| Compound | Space group | Method | Remark | Formation energy per atom [eV/atom] | expt. |
|---|---|---|---|---|---|
| monoclinic Cs4PdPtNi2H12 | C2/m | PET-OMat-S (machine-learned potential) | - | -0.2 | - |
| tetragonal Sr2CaMg3 | P4/mmm | DFT-r2SCAN | - | -0.1 | - |
| alpha-PbO2-type germanium(IV) oxide | - | DFT-r2SCAN | - | -1.8 | GeO2 (amorphous): formation enthalpy -129.08 kcal/mol |
| monoclinic Mg4Zn2S4TeSe | Cm | DFT-r2SCAN | - | -1.3 | - |
| orthorhombic PbSnSeTe | Pmm2 | MS2 | - | -0.4 | - |
| TaMo3Se6Te2 | Cm | rVV10 | - | -0.5 | - |
| Mg6InAl | P4/mmm | DFT-r2SCAN | - | 0.0 | - |
| monoclinic K5AuCl4 | C2/m | r2SCAN+D3(BJ)+SOC | doubtful: it includes the strain energy of another functional's geometry | -1.8 | - |
| La4AgAl | P4/mmm | DFT (LDA) | doubtful: it includes the strain energy of another functional's geometry | -0.2 | - |
| monoclinic W2SnS4Se2 | Cm | rev-vdW-DF2 | - | -0.5 | - |
| tetragonal Zr4AuGe | P4/mcc | PET-OMat-S (machine-learned potential) | - | -0.5 | - |
| MgHg2Te3 | Imm2 | LAK | doubtful: it includes the strain energy of another functional's geometry | -0.3 | - |
| cubic In3Se4 | P-43m | DFT-PBEsol | - | -0.4 | - |
| tetragonal InGaAl8N10 | P4/m | DFT-r2SCAN | - | -1.1 | - |
| trigonal Ti2Rh3Cu | P-3m1 | rev-vdW-DF2 | doubtful: it includes the strain energy of another functional's geometry | -0.7 | - |
| orthorhombic CdHg2Te3 | Cmc2_1 | PET-OMAD-S (machine-learned potential) | - | -0.2 | - |